Simulation summary

Task: estimate the PBEsol ΔSCF on r2SCAN+rVV10 geometries result for a surface Ru atom (bonded to 6 Al and 4 Ru, and to S of the adsorbate; 0.2 Å above the adsorbate-free surface's top heavy atom; one of 2 alike) beside reacted SF4 (split into FS (on Ru), F (on Al) and 2 × F (on Al and Ru)) on bare RuAl (110) substrate (adsorbed at a surface density of 1.00 × 10¹⁴ per cm²) (remark: its lab check passed, but had no case like this; other products may be lower).
Answer: Ru 3d5/2 CLS relative to the substrate component 0.39 eV